Computed values

compound, case, theory, remark, result
amorphous In-Ga mixed oxide with a molar In-to-Ga ratio of 1:5, "Ga atom (bonded to 5 O; 3.52 Å from the defect) at an O vacancy holding one H (charge -1; as H on metal; the missing O was bonded to 1 In and 2 Ga; nearest metals Ga at 1.7 Å, In at 1.8 Å, Ga at 2.2 Å, Ga at 3.2 Å and Ga at 3.3 Å)", r²SCAN, "such values missed their lab check; a learned potential made the glass; metals trap two of the electrons, and in HSE06 such forms are almost never as stable as charge +1", quadrupole coupling C_Q of ⁷¹Ga 17.4 MHz; field-gradient asymmetry η 0.37
amorphous oxide with a metal composition of In:Ga:Zn = 2:3:1, "Ga atom (bonded to 4 O; 3.87 Å from the defect) at interstitial H (charge -1; as H on metal; nearest metals In at 1.8 Å, Zn at 1.9 Å, Ga at 2.3 Å, In at 2.6 Å and In at 3.5 Å)", HSE06 on r²SCAN geometries, such values missed their lab check; a learned potential made the glass; usually not the lowest form at this charge; includes a lasting rearrangement of the glass, quadrupole coupling C_Q of ⁷¹Ga 17.0 MHz
amorphous In-Ga mixed oxide with a molar In-to-Ga ratio of 1:1, "Ga atom (bonded to 5 O; 2.06 Å from the defect) at an O vacancy (charge +2; the missing O was bonded to 1 In and 2 Ga; nearest metals Ga at 2.1 Å, In at 2.3 Å, Ga at 2.4 Å, Ga at 3.0 Å and In at 3.5 Å)", r²SCAN, such values missed their lab check; a learned potential made the glass, quadrupole coupling C_Q of ⁷¹Ga 12.3 MHz; field-gradient asymmetry η 0.28
amorphous Ga-Zn mixed oxide with a molar Ga-to-Zn ratio of 5:1, "Ga atom (bonded to 5 O; 3.91 Å from the defect) at interstitial H (charge -1; as a hydroxyl; nearest metals Ga at 2.5 Å, Ga at 2.5 Å, Ga at 2.5 Å, Zn at 2.6 Å and Ga at 3.2 Å)", HSE06 on r²SCAN geometries, such values missed their lab check; a learned potential made the glass; metals trap two of the electrons, quadrupole coupling C_Q of ⁷¹Ga -7.1 MHz